{"formula": "MoN", "sg": "P6_3/mmc", "case": "fixed NbN cell", "xc": "DFT (PBE)", "elastic stiffness constant C13 [GPa]": 159.0, "elastic stiffness constant C33 [GPa]": 478.1, "elastic stiffness constant C44 [GPa]": 45.89}
{"formula": "BaCdMgTeO6", "sg": "F-43m", "xc": "SevenNet-0 (machine-learned potential)", "lowest optical phonon frequency at Γ (imaginary shown as negative) [cm-1]": -210.1}